{"compound": "NbAs2", "space_group": "C2/m", "system": "Si substituting for As (6-fold site), 12.5% Si", "method": "DFT-PBEsol", "theoretical E_gap (HOMO-LUMO) [eV]": 0.000}